Computed values

formula & space group & system & method & remark & result \\
\hline
ordered ZnSe$_{0.5}$Te$_{0.5}$ & Cm, #8 & neutral interstitial Li (Li$_{i}$), supercell size: 36 atoms, reference: pure elements & PBEsol+D3(BJ) & doubtful: it includes the strain energy of another functional's geometry & defect formation enthalpy ΔH$_{f}$ 0.05 eV \\
Ta$_{5}$Mo$_{2}$(100) & I4/mmm, #139 & 6.4 Å thick & DFT-r2SCAN & - & DOS within ~0.2 eV of E$_{F}$ 0.852 states/eV per atom \\
TlCuS & P4/nmm, #129 & sheet, 1 layer thick & rVV10 & - & E$_{form}$ -0.21 eV atom⁻¹ \\
HgSnBi$_{2}$(110) & Fm$\bar{3}$m, #225 & 5.4 Å thick & DFT-HSE06 & doubtful & work function 4.08 eV \\
K$_{2}$AgSb & Cmcm, #63 & - & AM05 & - & computed band gap 1.17 eV \\
YPt$_{2}$Cu & P4/mmm, #123 & neutral Y-on-Cu antisite defect (Y$_{Cu}$), calculated in a cell of 32 atoms & r2SCAN+D3(BJ) & doubtful & DOS within ~0.4 eV of E$_{F}$ 0.246 states/eV per atom \\
InGa$_{4}$AlSb$_{6}$(010) & Cm, #8 & 6.5 Å thick & HISS+SOC & - & EA 4.27 eV \\
TaW$_{2}$Mo$_{5}$ & P4$_{2}$/mmc, #131 & - & DFT-r2SCAN & - & volume per atom 15.9 Å3/atom \\
RhPt5Zn6 & P2/m & neutral Zn vacancy (next to 7 Pt, 1 Rh and 4 Zn), 24-atom cell, from the pure elements & TM & doubtful: it includes the strain energy of another functional's geometry & defect formation enthalpy ΔH$_{f}$ 2.53 eV \\
GaAlBN3 & Cc & neutral Al-on-N antisite (site 1 of 3), 36-atom cell, from the pure elements & SevenNet-l3i5 (machine-learned potential) & - & defect formation enthalpy ΔH$_{f}$ 7.62 eV \\
Cd5S2Se2Te & Cm & (010) surface, 8.6 Å film & DFT-r2SCAN & - & EA 4.08 eV \\
Hf$_{5}$N$_{2}$ & P$\bar{1}$, #2 & Bi replacing Hf (Bi$_{Hf}$) (site 3 of 3), 1 in every 20 substituted & DFT-r2SCAN & - & substitution energy 3.71 eV \\
Hf3SiN & Cmcm & - & DFT-r2SCAN & - & computed band gap 0.00 eV \\
In$_{2}$Sb$_{4}$Te$_{9}$ & Cm, #8 & sheet, 1 layer thick & rev-vdW-DF2 & doubtful & EA 4.78 eV \\
MgPdGa & P$\bar{6}$2m, #189 & - & DFT-HSE06 & doubtful: it includes the strain energy of another functional's geometry & E$_{form}$ -0.68 eV atom⁻¹ \\
La$_{6}$TaO$_{12}$ & R$\bar{3}$, #148 & neutral interstitial H (H$_{i}$), calculated in a cell of 38 atoms & DFT-r2SCAN & - & maximum atomic displacement in the host lattice 0.237 Å \\